Computed values

Calculations on monoclinic HfS2Se2Ti (space group P2/m, no. 10) with r2SCAN+D3(BJ) yield a mean interlayer spacing ⟨d⟩ of 5.986 Å.

With HSE, we obtain for a (001) slab of cubic indium arsenide (InAs) (space group Pa-3, no. 205) (11.1 Å slab) a calculated smallest valence-to-conduction band gap at the same k-point of 0.867 eV. As measured, bulk InAs (F-43m) has a band gap of 0.35 eV (300 K).

Calculations on hexagonal CMoSTi (space group P-6m2, no. 187) with GGA-PBE (remark: without LO-TO splitting) yield a highest optical phonon frequency at Γ of 649 1/cm.

Calculations on Zr substituting for Nb in NbMoRu2 (space group P4/mmm) (1 in 8) with PET-OMat-S (machine-learned potential) yield a substitution energy of -0.50 eV.

Calculations on the (110) zinc-blende AlAs surface (space group F-43m, no. 216) (4.1 Å slab) with PBE+D4 yield a CBM depth below vacuum of 3.70 eV. When AlAs (F-43m) is measured, the electron affinity is 3.5 eV (300 K).

With GW (G₀W₀@PBE), we obtain for tetragonal C2SiSn (space group P-4m2, no. 115) a calculated band gap Eg of 1.70 eV.

With r²SCAN, we obtain for a (010) slab of orthorhombic hafnium zirconium titanium nitride (HfZrTiN3) (space group Imm2, no. 44) (4.4 Å slab) a vacuum work function of 2.55 eV.

With GGA-PBE, we obtain for hexagonal Li5Mg intermetallic (space group P-62m, no. 189) a ρλ figure of merit for c-axis transport of 10.39 10⁻¹⁶ Ω m² and a mixing energy relative to Mg and Li in the P63/mmc structure of -23.61 meV per atom.

Calculations on tetragonal Th8Cd3Cu intermetallic (space group P422, no. 89) with GGA-PBEsol yield an atomic volume of 27.3 Å³ per atom.

Calculations on orthorhombic TiCu intermetallic (space group Amm2, no. 38) with SevenNet-0 (machine-learned potential) yield a Hill shear modulus of 23.34 GPa, a Young's modulus E in the Hill approximation of 65.27 GPa and a Poisson's ratio (Voigt–Reuss–Hill average) of 0.398. As measured, TiCu (amorphous) has a Young's modulus of 96.7 GPa (293 K) and a Poisson's ratio of 0.36 (293 K).

With GGA-PBEsol, we obtain for Fe-site Ir (Ir_Fe) in orthorhombic iron arsenide (FeAs2) (space group Pnnm, no. 58) (on 1 of 8 sublattice sites) a substitution energy of -0.11 eV.

Calculations on In2Ga2S2TeSe (space group P31m) with PBE+D3(BJ) yield an atomic volume of 26.7 Å³ per atom.